Within r2SCAN, Mg₂PtSi in P6₃/mmc is found to have a formation energy per atom of -0.66 eV/atom.
Within r2SCAN, CuBi in Pmma is found to have a fraction of incident solar radiation absorbed by a flat surface of 38 %, a −ε′/ε″ (1550 nm) of 0.44, a reflectance at 1550 nm of 69 %, a polarization-dependent reflectance difference (1550 nm) of 25 points and a principal plasma energy ratio ħω_p,mid/ħω_p,max of 0.87.
NaLiAu4 in F-43m was studied in r2SCAN, where its crystal density equals 11.52 g/cc, its energy relative to the most stable decomposition products equals 49 meV/atom, its E_coh equals 3.08 eV/atom and its N(E_F) equals 0.26 per eV per atom.
As measured, CaO3Ti (orthorhombic perovskite, Pnma) has a smallest direct gap of 3.5 eV (Gamma-Gamma, approximate). CaO₃Ti in R3c was studied in HSE06, where its theoretical direct gap E_g^dir equals 4.49 eV.
Fe₆MnRh in R3̄m was studied in r2SCAN, where its magnetic moment per atom equals 2.66 μB/atom.
MgNi₂Sb in Fm3̄m was studied in r2SCAN, from the optical spectrum, where its intraband plasma frequency equals 5.72 eV.
Rb2HgO2 in I4/mmm was studied in HSE06, where its theoretical direct gap E_g^dir equals 3.64 eV, its crystal density equals 5.37 g/cc and its energy relative to the most stable decomposition products equals -233 meV/atom.
LiMnSb in P63mc was studied in r2SCAN+rVV10, where its conduction-band density of states effective mass equals 1.30 mₑ, its m*_e along the lightest axis equals 0.60 mₑ, its m*_e along the heaviest axis equals 1.03 mₑ, its interband spacing to the next-higher band at the electron band edge equals 0.15 eV, its density of states effective mass of holes m_dh equals 3.39 mₑ and its m_h* along the lightest direction equals 0.65 mₑ.
AgIO₃ in Pbca was studied in r2SCAN, of the electrons alone, at long wavelengths, where its optical birefringence equals 0.033 and its refractive index equals 2.173.
In₂LiMg₃ in P6̄2m was studied in PBEsol, where its ρ(300 K) for 8 nm × 8 nm wire equals 26.3 μΩ-cm.
Measurements on Cu2HgSiS4 (Pmn21) find a density of 5.2271 g/cm³ (orthorhombic, X-ray density). Cu2HgSiS4 in Pmn21 was studied in HSE06, where its theoretical direct gap E_g^dir equals 1.69 eV, its theoretical band-gap energy (incl. SOC) equals 1.68 eV, its crystal density equals 5.14 g/cc and its energy relative to the most stable decomposition products equals -32 meV/atom.
Within isotropic Eliashberg theory in PBEsol, CuS₂Ti in P6₃mc is found to have a superconducting critical temperature T_c from the isotropic Eliashberg equations of 4.3 K.
B₂C₂O₁₁Ta₂ in Cm was studied in PBE, where its theoretical VBM–CBM gap equals 3.49 eV.
CdCl₃In in R3m was studied in r2SCAN+rVV10, where its theoretical direct gap E_g^dir equals 2.98 eV.
Within PBEsol, from the optical spectrum, P₂Rh₅ScZr in P4/mmm (wavelength: 450, thickness: 10) is found to have an intraband plasma frequency of 3.47 eV.
NaNbS₃ in Pna2₁ was studied in DD-r2SCANH with spin-orbit coupling, where its theoretical VBM–CBM gap equals 1.30 eV.
MgNiSi in Pnma was studied in r2SCAN, where its magnetic moment per atom equals 0.00 μB/atom.
Within r2SCAN, Ca2RhH7 in Fm-3m is found to have a theoretical VBM–CBM gap of 1.25 eV.
Nb₆ReRh in Pm3̄ was studied in r2SCAN, where its mean atomic volume equals 17.2 Å3/atom.
HfO₃Rb₂ in Cmcm was studied in HSE06, where its theoretical VBM–CBM gap equals 5.05 eV.
Within r2SCAN+rVV10, SrMgZnTe in F-43m is found to have a crystal density of 4.54 g/cc, an energy relative to the most stable decomposition products of 697 meV/atom, an E_coh of 2.37 eV/atom and a N(E_F) of 0.80 per eV per atom.
Within r2SCAN, BiIrMg in F4̄3m is found to have a hyperbolic bandwidth of 0.00 eV, a C* of 6, a lightness in CIE L*a*b* colour space of 77, a red–green coordinate a* of -1, a b* of 6 and a smallest principal value of ħω_p of 5.62 eV.
AlLiMoSi in I4̄m2 was studied in r2SCAN, where its mean atomic volume equals 13.4 Å3/atom.
ScGaH in Cmcm was studied in a learned potential, harmonic, on a structure that the potential relaxed and DFT didn't, where its lowest zone-center optical phonon frequency (MLIP, imaginary shown as negative) equals 96 cm^-1, its highest zone-centre mode wavenumber from an ML force field neglecting LO/TO splitting equals 1221 cm^-1, its phonon ω_min over cell-doubling q (ML potential, < 0 if imaginary) equals -31 cm^-1, its imaginary soft-mode frequency from an ML potential (most negative value, 0 if none) equals -33 cm^-1 and its highest phonon frequency from a machine-learned interatomic potential equals 1238 cm^-1.
Within the Bethe-Salpeter equation (on r2SCAN's bands), F₅H₄Na₉ in Immm is found to have a lowest singlet exciton binding energy from the Bethe–Salpeter equation of 1.652 eV, an E(first bright exciton) − E(S_1) of 0.000 meV, an E(first non-dark singlet) − E(S_1) of 0.000 meV, a total oscillator strength f_tot of the first bright exciton of 7.02 per nm³, an oscillator strength f of the lowest-energy bright exciton, maximized over light polarization of 21.1 per nm³ and an E(S_1) − E(T_1) of 563.0 meV.
Cu3Ge4Te2I7 in P3m1 was studied in HSE06+D3, where its theoretical direct gap E_g^dir equals 0.92 eV, its crystal density equals 5.87 g/cc and its energy relative to the most stable decomposition products equals 40 meV/atom.
NaCaCu2Sb4 in P4mm was studied in PBEsol, where its magnetic moment per atom equals 0.00 μB/atom.
B₂MgRu in Pnma was studied in r2SCAN, from the Fermi surface, where its mean free-carrier plasma frequency ω_pl equals 2.37 eV.
Within r2SCAN, stibiotantalite (O₄SbTa) is found to have a rigidity modulus of 56.8 GPa and a tensile modulus of 138 GPa.
Within r2SCAN, H₃RuY in Cmcm is found to have a magnetic moment per atom of 0.00 μB/atom.
Within r2SCAN, cubic perovskite KO₃Pa is found to have an ε_∞ of 4.11, a min. optical phonon freq. of 107 cm^-1, a top of the phonon spectrum at Γ with the LO–TO correction applied of 726 cm^-1 and a ν(K) for oscillation in unison with its own images of 113 cm^-1.
Within r2SCAN, K2CN2 in C2/m is found to have an ε_∞ of 2.62, a lowest zone-center optical phonon frequency of 85 cm^-1 and a top of the phonon spectrum at Γ with the LO–TO correction applied of 2097 cm^-1.